[DFT (r2SCAN)] platinum(II) sulfate (PtSO4) (P4_2/m, #84): bulk modulus B_0 = 37 GPa